{"compound": "amorphous ternary oxide containing indium and gallium in a mole ratio of 3 to 1", "system": "O atom (bonded to 2 In and 1 Ga; to 3 In and 1 Ga without the defect; 3.39 Å from the defect) at interstitial H (charge +1; as a hydroxyl; nearest metals Ga at 2.4 Å, In at 2.6 Å, In at 2.7 Å, In at 2.8 Å and In at 3.1 Å)", "method": "HSE06 on r2SCAN geometries", "remark": "such values missed their lab check; a learned potential made the glass", "quadrupole coupling C_Q of ¹⁷O [MHz]": 3.18}
{"compound": "TiN(111) with NH adsorbed at 100% of the lattice positions that the next N atoms would occupy", "system": "N atom (in C6H18N3Ti; bonded to 2 H and Ti) of the adsorbed product of the step N-Ti(NEtMe)3* + NH3 → N-Ti(NH2)(NEtMe)2* + HNEtMe (earlier: Ti(NEtMe)4 binds at N-H and loses NEtMe as HNEtMe), coverage 1.08 per nm²", "method": "r2SCAN on r2SCAN+rVV10 geometries", "remark": "an idealized termination; the product may have lower forms; the hole is probably overscreened in this small cell", "Bader charge of N (with the core hole, counting its charge) [e]": -1.25, "adsorbate's gain of Bader electrons with the core hole (which overstates the charge transfer)": 0.55}